| crystal | space group | system | theory | result |
|---|---|---|---|---|
| MoNi4 | C2/m | - | r²SCAN+rVV10 | N(E) within ~0.4 eV of EF 1.153 states/eV per atom; spin polarization P close to the Fermi level -52.42 %; maximum local spin moment 0.805 Bohr magnetons |
| W2MoCo3 | Pmm2 | neutral Co-site vacancy (VCo) (next to 6 Co, 1 Mo and 5 W), calculated in a cell of 36 atoms | optB88-vdW | N(E) within ~0.4 eV of EF 1.179 states/eV per atom |